Calculated properties

- orthorhombic ordered Ta<sub>0.5</sub>Nb<sub>0.5</sub>O<sub>2</sub> (Pmmm): SevenNet-0 (machine-learned potential) E<sub>f</sub> -2.55 eV/atom
- rhombohedral W<sub>3</sub>Hf<sub>2</sub>N<sub>5</sub> (R-3m): DFT-PBEsol E<sub>f</sub> -0.75 eV/atom
- rhombohedral Bi<sub>2</sub>AlSc (R3m): rSCAN (remark: doubtful: it includes the strain energy of another functional's geometry) E<sub>f</sub> -0.16 eV/atom
- orthorhombic GaCoCsF<sub>6</sub> (Imma): PBE+U E<sub>f</sub> -2.85 eV/atom
- trigonal NbTi<sub>5</sub>N<sub>6</sub> (P-3m1): DFT-PBE E<sub>f</sub> -1.62 eV/atom
- orthorhombic VNbTi<sub>2</sub>O<sub>8</sub> (Pmmm): DFT-PBEsol E<sub>f</sub> -2.82 eV/atom
- K3VBi2O9 (P4/mmm): DFT-PBEsol E<sub>f</sub> -1.47 eV/atom
- ZrSiC2 (P3m1): MACE-MPA-0 (machine-learned potential) E<sub>f</sub> 0.06 eV/atom
- rhombohedral MoTi (R-3m): DFT-PBE E<sub>f</sub> 0.18 eV/atom
- ordered TaMoGe₀.₅Si₃.₅ (Imm2, no. 44): AM05 E<sub>f</sub> -0.54 eV/atom
- monoclinic ZnCd<sub>6</sub>STe<sub>6</sub> (Cm): revPBE (remark: doubtful: it includes the strain energy of another functional's geometry) E<sub>f</sub> -0.48 eV/atom
- TiMoN2 (Cc): DFT-PBEsol E<sub>f</sub> -1.21 eV/atom
- CaCdO2 (P4/mmm): DFT-PBEsol E<sub>f</sub> -2.09 eV/atom
- Cu2GaInS4 (I-4): DFT-PBE E<sub>f</sub> -0.53 eV/atom
- Co3NiSi8 (Pm-3m): DFT-PBEsol E<sub>f</sub> -0.57 eV/atom
- MoAu7 (Im-3m): MACE-MPA-0 (machine-learned potential) E<sub>f</sub> 0.28 eV/atom
- tetragonal Al<sub>3</sub>Pd<sub>3</sub>Sc<sub>2</sub> (P-4m2): DFT-PBE (remark: doubtful: it includes the strain energy of another functional's geometry) E<sub>f</sub> -0.66 eV/atom
- trigonal ordered MoS<sub>0.25</sub>Te<sub>1.75</sub> (P3m1): DFT (LDA) (remark: doubtful: it includes the strain energy of another functional's geometry) E<sub>f</sub> -0.36 eV/atom
- rhombohedral MgBaF<sub>2</sub>Cl<sub>2</sub> (R-3m): PET-MAD-S 1.6 (machine-learned potential) E<sub>f</sub> -2.75 eV/atom
- cubic MgLi<sub>6</sub>I<sub>8</sub> (Fm-3m): DFT-PBEsol E<sub>f</sub> -1.36 eV/atom
- rhombohedral ordered Ga<sub>0.4</sub>Al<sub>0.6</sub>P<sub>0.8</sub>As<sub>0.2</sub> (R3m): MACE-MPA-0 (machine-learned potential) E<sub>f</sub> -0.53 eV/atom
- CsInV2O7 (P2/c): PBE+U E<sub>f</sub> -2.27 eV/atom
- triclinic ordered Ge<sub>0.5</sub>Si<sub>0.5</sub>SSe (P1), P1 order with 58% unlike pairs: rVV10 (remark: doubtful: it includes the strain energy of another functional's geometry) E<sub>f</sub> -0.43 eV/atom
- tetragonal Ta<sub>2</sub>GeC (P-4m2): DFT-PBEsol E<sub>f</sub> 0.34 eV/atom
- monoclinic In<sub>2</sub>Ag<sub>2</sub>Sb (Cm): DFT-PBEsol E<sub>f</sub> 0.07 eV/atom
- monoclinic SnSi<sub>5</sub>Ge<sub>6</sub> (C2): DFT-PBEsol E<sub>f</sub> 0.04 eV/atom
- RbCuO (I4/mmm): RPBE (remark: doubtful: it includes the strain energy of another functional's geometry) E<sub>f</sub> -0.93 eV/atom
- SbCoO3 (R3): DFT-PBE E<sub>f</sub> -0.95 eV/atom
- orthorhombic Pb<sub>3</sub>Ge<sub>5</sub> (C222): DFT-r2SCAN E<sub>f</sub> 0.30 eV/atom
- trigonal ScGe<sub>2</sub>InTe<sub>5</sub> (P3m1): DFT-r2SCAN (remark: doubtful: it includes the strain energy of another functional's geometry) E<sub>f</sub> -0.49 eV/atom
- perovskite TiGdO<sub>3</sub>: PBE+U E<sub>f</sub> -3.58 eV/atom
- Ba2SrTi3O9 (Pmm2): MACE-MPA-0 (machine-learned potential) E<sub>f</sub> -3.25 eV/atom